At the LDA level, TaNiAl₂ in I4/mmm, No. 139 (P = 6 GPa) shows a density of states within about 0.2 eV of the Fermi level of 0.770 states/eV per atom and a mean Fermi velocity of 2.792 10⁵ m/s.
According to PBE+D3(BJ), TaZrTe4 in P2/m (on the lattice of TaPtTe4) has a density of states within about 0.2 eV of the Fermi level of 0.628 states/eV per atom.
According to LDA+SOC, cubic magnesium stannide (P = 3 GPa) (remark: doubtful) has a density of states within about 0.2 eV of the Fermi level of 0.088 states/eV per atom.
According to PBEsol, Sc₂YN₃ in P3̄m1, No. 164 (keeping the Sc₂InN₃ lattice) has a density of states within about 0.2 eV of the Fermi level of 0.035 states/eV per atom.
At the PBEsol level, Li2InSn in Fm-3m shows a density of states within about 0.2 eV of the Fermi level of 0.292 states/eV per atom.
According to PBE, TaNb4C5 in R-3m has a density of states within about 0.2 eV of the Fermi level of 0.386 states/eV per atom.
According to PBEsol, La2IrSn4 in Amm2 (+3% biaxial strain in the (010) plane, other dimensions held) has a density of states within about 0.2 eV of the Fermi level of 0.562 states/eV per atom, an energy relative to the unstrained cell of 21.62 meV/atom and a mean in-plane stress, positive in tension of 4.357 GPa.
According to PBE, ordered MnS₀.₅Se₀.₅ in P6̄m2, No. 187 (under uniaxial strain of +1% in the [11̄00] direction) (remark: doubtful) has a density of states within about 0.2 eV of the Fermi level of 0.188 states/eV per atom.
At the r2SCAN level, double perovskite Ba₂ZnOsO₆ (P = 3 GPa) shows a density of states within about 0.2 eV of the Fermi level of 0.453 states/eV per atom, a spin polarisation near the Fermi level of 100 % and a largest spin moment on one atom of 0.884 μB.
According to PBE, CoNiGeS₄ in Cm, No. 8 (keeping the CoNiSnS₄ lattice) has a density of states within about 0.2 eV of the Fermi level of 0.439 states/eV per atom.
At the LDA level, PbSnSe₃ in R3m, No. 160 shows a density of states within about 0.2 eV of the Fermi level of 0.289 states/eV per atom, a shear modulus (Hill average) of 13.68 GPa, a Young's modulus (Hill average) of 37.18 GPa, an elastic constant C11 of 86.02 GPa, an elastic constant C12 of 40.26 GPa and an elastic constant C13 of 34.53 GPa.
According to PBE+D3(BJ), CaZn2 in P6/mmm has a density of states within about 0.2 eV of the Fermi level of 0.673 states/eV per atom and a mean Fermi velocity of 6.094 10⁵ m/s.
At the LDA level, Ni2Cu5 in C2/m (+3.6% biaxial strain in the (001) plane) shows a density of states within about 0.2 eV of the Fermi level of 0.535 states/eV per atom.
According to WC, WC-type niobium nitride in P6̄m2, No. 187 (under uniaxial strain of -1% in the [0001] direction) has a density of states within about 0.2 eV of the Fermi level of 0.126 states/eV per atom, an energy relative to the unstrained cell of 2.538 meV/atom and a uniaxial stress, positive in tension of -7.566 GPa.
At the LDA level, WReSe₄ in P6̄m2, No. 187 shows a density of states within about 0.2 eV of the Fermi level of 0.618 states/eV per atom, a spin polarisation near the Fermi level of 4.65 % and a largest spin moment on one atom of 0.204 μB.
At the PBE level, Ag2NiSn in Pm shows a density of states within about 0.2 eV of the Fermi level of 0.400 states/eV per atom.